First-principles data

r2SCAN with HSE06 band edges predicts that O_i in HfOS in P213 has a luminescence band maximum for radiative capture of a hole by the defect with charge -2 of 1.08 eV.
r²SCAN gives PdRh2V in P4/mmm a Neel temperature of 210 K, a paramagnetic Curie–Weiss temperature of 198 K and a spin wave (SW) bandwidth WSW of 244 meV.
HSE predicts that K3Cu2CrCl9 in P-3m1 has a highest Cr on-site moment magnitude within atom-centered spheres of 2.92 μB, a highest Cu on-site moment magnitude within atom-centered spheres of 0.34 μB and a highest Cl on-site moment magnitude within atom-centered spheres of 0.13 μB.
r²SCAN predicts that Au2Ca2Sn in C2/c has a Vzz(Au) of 38.3 ×10²¹ V/m² and an Au-site field-gradient asymmetry parameter of 0.25.
r2SCAN+rVV10 predicts that K3NpPu3Te8 in R-3m has an average Bader volume per K atom of 22.8 Å^3, an average Bader volume per Np atom of 22.4 Å^3, an average Bader volume per Pu atom of 23.5 Å^3 and an average Bader volume per Te atom of 50.6 Å^3.
r²SCAN gives C11b Al2Fe (remark: The state that began with all its spins parallel has lost its moments, and lies 18 meV per spin above this order in r2SCAN, which is far less than parallel spins do in the model. So its spins don't follow the model, and none of these values can be relied on) a mean spins by Hirshfeld partitioning (Fe) of 0.95 μB.
r2SCAN+rVV10 and r2SCAN predicts that As4CdGe2Mg in I-4 has a hole polaron effective mass of 0.25 m₀.
r²SCAN gives V_Al (q = 0) in AlCo2Ta in Fm-3m (Al-rich) (remark: ends as Co on Al's site beside a vacancy of Co) a net moment change of -1 μB.
r²SCAN gives the Mössbauer hyperfine parameters of 197Au in Au2BaZn6 in P4/mmm an Au quadrupole splitting of -1.13 mm/s, a Vzz(Au) of -10.6 ×10²¹ V/m² and an Au-site field-gradient asymmetry parameter of 0.00.
r²SCAN predicts that IrMgO6Ta in P42nm has a Vzz(Ir) of 26.3 ×10²¹ V/m² and an Ir-site field-gradient asymmetry parameter of 0.23.
r2SCAN + SOC predicts that Mn4CuZnN2 in Amm2 has a magnetocrystalline anisotropy constant of 0.29 MJ/m³ and an E_MCA of 0.042 meV per magnetic atom.
r2SCAN+rVV10 predicts that Ba8N2Zn in C2/m has a Vzz(Zn) of -2.06 ×10²¹ V/m², a Zn-site field-gradient asymmetry parameter of 0.72, a size of the Zn NMR quadrupolar coupling CQ of 6.09 MHz, a highest-frequency Zn NQR line of 1.69 MHz, a Vzz(N) of 0.15 ×10²¹ V/m² and a N-site field-gradient asymmetry parameter of 0.26.
r²SCAN gives SrIrO3 in Cmcm a Vzz(Ir) of 5.62 ×10²¹ V/m² and an Ir-site field-gradient asymmetry parameter of 0.68.
r2SCAN + SOC gives Fe2Ni3Pd2 in C2/m an orbital moment μL of Fe for b-axis magnetisation of 0.055 μB, an orbital moment μL of Pd for b-axis magnetisation of 0.029 μB, a μ_orb of Fe (spins ∥ [403]) of 0.055 μB and a μ_orb of Pd (spins ∥ [403]) of 0.030 μB.
HSE06 + SOC gives holes in the valence band of tetragonal OPt a thermopower S with 1e+18 carriers/cm³ at 600 K of 525 μV K⁻¹, a thermopower S with 1e+19 carriers/cm³ at 600 K of 332 μV K⁻¹, a thermopower S with 1e+20 carriers/cm³ at 600 K of 177 μV K⁻¹ and a thermopower S with 1e+21 carriers/cm³ at 600 K of 111 μV K⁻¹.
r2SCAN + SOC predicts that CaFeO6Te in P-31c has a magnetocrystalline anisotropy constant of 1.43 MJ/m³, an E_MCA of 1.0 meV per magnetic atom, a magnetocrystalline anisotropy field μ₀H_A of 8.8 T, a magnetic hardness parameter κ of 3.28 and a theoretical maximum energy product of 33 kJ/m³.
r²SCAN predicts that CmPt2 in Fd-3m has a Vzz(Pt) of -25.0 ×10²¹ V/m² and a Pt-site field-gradient asymmetry parameter of 0.01.
r2SCAN with HSE06 band edges gives F_O in La2O7Zr2 in C2/m (site 2c at 0 0 0.5) (remark: further charges may be stable) an ε(0/−) − Ev of 5.12 eV and an Ec − ε(0/−) of 0.52 eV.
r2SCAN+rVV10 gives Cl6DyPbTl in P-31c (remark: 4f levels left out) a computed energy gap including spin-orbit interaction of 3.67 eV and a computed spin-orbit-corrected direct band-gap energy of 3.70 eV.
r2SCAN+rVV10 with HSE06 band edges predicts that BiTeBr on MoTe2 (remark: unreliable, as it has next to no gap; this method failed a lab check: barrier for holes) has a valence band discontinuity ΔEv (positive if higher in MoTe2) of 1.745 eV.
r²SCAN predicts that V_Ba (q = 0) in BaO7SrTa2 in Immm (Ba-rich) (remark: ends as Sr on Ba's site, 4.8 Å from a vacancy of Sr) has an energy of formation of 9.86 eV.
r2SCAN+rVV10 gives Br3K6O in R-3c an average Bader volume per K atom of 24.3 Å^3, an average Bader volume per O atom of 20.0 Å^3 and an average Bader volume per Br atom of 49.1 Å^3.
r2SCAN with HSE06 band edges predicts that Pb_Ga in GaInO4Zn in R3m (in the growth that favours it most) (remark: further charges may be stable) has a formation energy for EF in the middle of the band gap of 0.89 eV.
G₀W₀@PBE gives Ag3VO4 in C2/c (on the r2SCAN structure) a computed minimum direct energy gap of 2.40 eV.
r2SCAN with HSE06 band edges gives Nb_Mo in Mg3MoN4 in Pmn21 (in equilibrium with the phases into which the crystal would decompose) a charge-state 0 formation energy (EF at the VB maximum) of 2.14 eV and a charge-state -1 formation energy (EF at the VB maximum) of 3.04 eV.
GW (G₀W₀@r2SCAN) predicts that wurtzite-stannite CdCu2GeS4 in Pmn21 has a computed minimum direct energy gap of 1.64 eV, a computed energy gap including spin-orbit interaction of 1.63 eV and a computed spin-orbit-corrected direct band-gap energy of 1.63 eV. Experimentally, it has a band gap of 2.05 eV (orthorhombic).
r2SCAN+rVV10 predicts that the Si-terminated caesium chloride-structured RuSi (111)/Au (001) interface has a Young's contact angle of 19 degrees.
r2SCAN with HSE06 band edges gives Zn_Mg in alpha-PbO2-type F2Mg (in the growth that favours it most) (remark: further charges may be stable) a charge-state 0 formation energy (EF at the VB maximum) of 0.03 eV.
r2SCAN+rVV10 gives the 1T-TaSe2–monolayer arsenene interface a VL shift on addition of the two-dimensional layer of -0.157 eV.
r2SCAN+U predicts that SmVO3 in P21/c has a total magnetic moment without the 4f contribution of 0.00 μB per formula unit.
r2SCAN + SOC gives AsMnPd4Pt in P4/mmm a magnetocrystalline anisotropy constant of -1.14 MJ/m³ and an E_MCA of -0.78 meV per magnetic atom.
r2SCAN with HSE06 band edges gives La_Ba in cubic double perovskite Ba2O6ScTa (in the growth that favours it most) (remark: further charges may be stable) a formation energy for EF in the middle of the band gap of -1.29 eV.